Calculated properties

## non-crystalline AlOF, reaction Al* + F* + H(Me2amd)(g) → Al(Me2amd)* + HF(g) (Me2amd = N,N'-dimethylacetamidinate) at a top Al atom (originally bonded to 4 F and 2 O), restructured surface, 1.39 nm² supercell
rev-vdW-DF2//r2SCAN+rVV10 results
remark: not checked against measurements; one site of one small amorphous model
ligand-uptake reaction energy: -0.35 eV

## clean a-HfO$_{2}$, reaction Hf(hfac)2* + Hhfac(g) → Hf(hfac)3* + H* (on O) at a top Hf atom (originally bonded to 5 O), cell area 1.19 nm²
HSE06-D3(BJ)//r2SCAN+rVV10 results
remark: not checked against measurements; a state may be metastable; crowded by its periodic images; one patch of a glass that a learned potential made
ligand-uptake reaction energy: -1.25 eV